tetragonal ordered Mg0.5Zn0.5Se in P-4m2, Nb atom occupying a Zn lattice site, an ordered alloy
functional: DD-RSH-CAM
d_min(Nb–Se), q = +3: 2.40 Å
Nb dopant offset from the lattice site at q = +3: 0.01 Å
d_min(Nb–Se), q = +2: 2.47 Å
Nb dopant offset from the lattice site at q = +2: 0.01 Å
d_min(Nb–Se), q = +1: 2.54 Å
Nb dopant offset from the lattice site at q = +1: 0.01 Å